DFT results

compound & space group & system & expt. & functional & remark & result \\
\hline
tetragonal Cs2 F5 Mo1 & P4/mmm, tetragonal & - & - & PBEsol+SOC & not the ground state & largest local spin magnetic moment μ$_{spin}$ 2.493 μB; maximum absolute local orbital moment 0.069 μB \\
ilmenite-type NiTiO$_{3}$ & - & - & ordered moment 2.3 μB (for Ni, neutron diffraction) & mTASK & not the ground state & largest local spin magnetic moment μ$_{spin}$ 1.730 μB \\
orthorhombic Cl4 Fe1 & Cmmm, orthorhombic & - & - & PBEsol+SOC & - & largest local spin magnetic moment μ$_{spin}$ 1.774 μB; maximum absolute local orbital moment 0.071 μB \\
rhombohedral Dy1 Na1 S2 & R$\bar{3}$m, rhombohedral & (11$\bar{2}$0)-plane biaxial strain: -1% & - & MS1 & - & largest local spin magnetic moment μ$_{spin}$ 4.761 μB \\
trigonal O6 Ru1 Sr1 Te1 & P312, trigonal & [0001] axis strained uniaxially by -1.6% & - & PBEsol & - & largest local spin magnetic moment μ$_{spin}$ 1.231 μB; ΔE vs. the undeformed cell 0.981 meV/atom; axial stress under uniaxial loading (tensile positive) -1.369 GPa \\
BeMn2O3 & Imm2 & on the lattice of BeZn2O3 & - & r2SCAN & - & largest local spin magnetic moment μ$_{spin}$ 4.101 μB \\
tetragonal F1 Gd1 O1 & P4/nmm, tetragonal & - & - & LDA & - & largest local spin magnetic moment μ$_{spin}$ 6.890 μB \\
MnGa2S4 & I-4 & -3% biaxial strain in the (001) plane & - & r2SCAN+rVV10 & - & largest local spin magnetic moment μ$_{spin}$ 4.291 μB; ΔE vs. the undeformed cell 6.809 meV/atom; mean biaxial stress (tension positive) -1.777 GPa \\
β-Co2As2O7 & C2/m & - & - & r2SCAN & - & largest local spin magnetic moment μ$_{spin}$ 2.667 μB \\
orthorhombic CuGeO$_{3}$ & - & (001)-plane biaxial strain: -0.5% & - & PBEsol+SOC & not the ground state & largest local spin magnetic moment μ$_{spin}$ 0.612 μB; maximum absolute local orbital moment 0.056 μB \\
monoclinic Cu1 Ni1 O2 & C2/m, monoclinic & (001)-plane biaxial strain: +1%, cell clamped out of plane & - & r2SCAN+SOC & doubtful & largest local spin magnetic moment μ$_{spin}$ 1.538 μB; maximum absolute local orbital moment 0.076 μB \\
tetragonal Al1 Fe1 La2 O6 & I4/m, tetragonal & (001)-plane biaxial strain: -1.5% & - & HISS & not the ground state & largest local spin magnetic moment μ$_{spin}$ 4.192 μB; ΔE vs. the undeformed cell 5.914 meV/atom; mean biaxial stress (tension positive) -5.729 GPa \\